Calculated properties

LDA predicts that a 2D form of SnS2 (2L, θ = 0°, S aligned over a deeper S atom) has an electron affinity of 5.41 eV.
LDA predicts that a sheet of MoSTe (two layers, parallel, Te over S) (remark: doubtful) has an electron affinity of 5.92 eV.